Compound  Theory  Remark  Result
O-for-S substitution in suspended single-layer penta-PdS₂  rev-vdW-DF2  a lower bound, as the guest's own compounds aren't counted; not checked against measurements  ΔEf, neutral charge state, S-rich, O supplied by O₂ gas -0.30 eV; ΔEf, neutral charge state, Pd-rich, O supplied by O₂ gas -0.59 eV
Mn on Mo's site beside a vacancy of Se in free-standing monolayer 2H-MoSe2  rev-vdW-DF2  its spin or shape changed in this method; a lower bound, as the guest's own compounds aren't counted; not checked against measurements  Mo-rich formation energy for charge state q = 0, with manganese supplied from α-Mn 2.59 eV; Se-rich formation energy for charge state q = 0, with manganese supplied from α-Mn 1.67 eV
N on S's site beside a vacancy of S across the layer in free-standing monolayer 2H-WS₂  rev-vdW-DF2  not checked against measurements  E_f (q = 0) relative to N₂ gas and α-S 4.22 eV
Y_Te in free-standing monolayer 2H-MoTe₂  r²SCAN+rVV10  a lower bound, as the guest's own compounds aren't counted; not checked against measurements  formation energy E_f of the neutral defect in the Mo-rich limit, relative to hcp Y 0.65 eV; formation energy E_f of the neutral defect in the Te-rich limit, relative to hcp Y 0.98 eV
Sn on Mo's site in free-standing monolayer 2H-MoS2  r²SCAN+rVV10  not checked against measurements  formation energy when neutral (from α-Sn and bcc Mo) 5.26 eV
Re_W in free-standing monolayer 2H-WSe₂  rev-vdW-DF2  not checked against measurements  formation energy of the neutral defect relative to bulk hcp Re and bulk bcc W 1.57 eV
H interstitial embedded within the layer of free-standing monolayer InSe  r²SCAN+rVV10  not checked against measurements  neutral-state formation energy with gaseous H₂ as the reference phase 1.51 eV
carbon-doped phosphorene, carbon on the phosphorus site, free-standing monolayer  hybrid DFT (HSE06)  not checked against measurements  formation energy when neutral (from graphite and black P) 2.03 eV; formation energy when neutral (with P from the monolayer itself and the rest from the elements) 2.04 eV
Cl on Sb's site in free-standing monolayer antimonene (buckled honeycomb)  hybrid DFT (HSE06)  depends on the cell's size; the same atoms are lower as another defect; not checked against measurements  defect formation energy in the neutral charge state, with chemical potentials set by Cl₂ gas and solid Sb 0.08 eV; formation energy when neutral (with Sb from the monolayer itself and the rest from the elements) 0.14 eV
S-for-Se substitution in suspended single-layer penta-PdSe₂  hybrid DFT (HSE06)  a hybrid suits the metal reservoir poorly; not checked against measurements  formation energy when neutral (from α-S and solid Se) 0.07 eV
single Bi adatom on a freestanding 1T-ZrSe₂ monolayer  rev-vdW-DF2  a carrier spreads over the cell; its spin or shape changed in this method; not checked against measurements  formation energy in the neutral charge state (μ_Bi from bulk Bi) 1.45 eV
vacancy of B in free-standing monolayer h-BN  r²SCAN+rVV10  not checked against measurements  E_f^0 referenced to α-boron 10.06 eV; neutral-state formation energy at the B-rich chemical potential limit 10.06 eV; neutral-state formation energy at the N-rich chemical potential limit 7.37 eV